Simulation summary

r2SCAN with half a core hole gives an O atom (neighbours Ga at 1.78 Å (which has 4 O), In at 1.98 Å (4 O); 3.89 Å from the defect) at an O vacancy (charge +2; the missing O was bonded to 3 In and 1 Zn; nearest metals In at 2.2 Å, In at 2.4 Å, In at 2.8 Å, In at 3.3 Å and Zn at 3.5 Å) in amorphous InGaZnO4 with a low mass density of 5.53 g cm⁻³ (1 eV smearing, energy calibration from the experimental ZnO peak position) (remark: such values missed their lab check; a learned potential made the glass; includes a lasting rearrangement of the glass) an oxygen K-edge XAS onset (0.25 Mb cross-section threshold) of 530.47 eV, a centre of gravity of the oxygen K-edge X-ray absorption spectrum over 528–548 eV of 538.40 eV, an oxygen K-edge absorption peak energy (1st of 2 peaks) of 535.1 eV and an O K-edge XAS peak position (peak 2 of 2) of 542.1 eV.